DFT results

According to r²SCAN, the Sb-F pair (Sb(Si)–F(i)) in Si (charge 0, C3v symmetry, local vibrational mode: the only one, mainly a stretch of Si-F) has a proportion of the vibrational mode's kinetic energy localised on the fluorine of the defect of 0.38, a kinetic energy distribution (KED) fraction for one silicon atom 1.75 Å from the defect's fluorine of 0.23 and a displacement angle θ relative to ⟨111⟩ (defect F) of 0 °.